Computed values

clean rutile-type GeO₂(110), etch step SOCl2(g) → Cl (on 1 Ge) + SOCl (on 1 Ge and 1 O) (SOCl2 breaking its S-Cl bond), 1.07 nm² cell
functional: r²SCAN+rVV10
remark: sensitive to the slab's thickness
chlorine–sulfur separation in the transition state for the bond that breaks: 2.57 Å